Simulation summary

formula, system, method, remark, "Pt 4f7/2 binding energy (referenced to the Fermi level, calibrated to one measured line) [eV]"
bare Co(0001), "Pt atom (bonded to 7 C) of intact adsorbed Pt(MeCp)Me3, coverage 1.19 per nm²", PBEsol ΔSCF on r2SCAN+rVV10 geometries, "its lab check passed, but had no case like this; its calibration, in a metal, may not carry over; at best metastable, as a reacted form is lower; a charge-transfer final state, so the main line may lie higher; less sure for a transition metal in a compound", 73.09